{"compound": "RhBi₃ (100)", "space_group": "Pnma", "system": "top layer Bi, then Bi, RhBi and Bi", "method": "r²SCAN+rVV10", "electron work function [eV]": 4.04}